Computed values

## β-Si3N4 (P63/m), Re on Si's site, charge 0, spin 1/2, about Cs symmetry
r2SCAN on HSE06 geometries results
spin population summed over all N atoms: 0.27 electrons
spin population summed over all Re atoms: 0.69 electrons
spin population summed over all Si atoms: 0.04 electrons

## monoclinic ZrO2 (P21/c), N on O's site next to Ti on Zr's site, charge +2, spin 1/2, on the O site with 3 Zr at a mean 2.09 Å, about C1 symmetry
PBEsol on HSE06 geometries results
spin population summed over all N atoms: 0.70 electrons
spin population summed over all O atoms: 0.29 electrons
spin population summed over all Ti atoms: -0.02 electrons
spin population summed over all Zr atoms: 0.03 electrons